compound	case	method	remark	result
gas-phase dissociation n-C4H10 → CH3CHCH2CH3 + H	parent molecule: butane	ωB97M-V//ωB97X-D3(BJ)	not checked against measurements	bond dissociation energy (BDE) at 0 K 4.14 eV
H/Si(001)-(2×1) with one subsurface Sb atom under the active site	reaction H* + H* → H2(g) (recombinative desorption) at the two atoms of one dimer (Si-H and Si-H), lateral cell area of 2.36 nm²	r2SCAN+rVV10	not checked against measurements	energy of reaction to the separated products 1.23 eV; reaction energy with products still adsorbed 1.21 eV; energy cost of desorbing the gaseous product from the surface 0.02 eV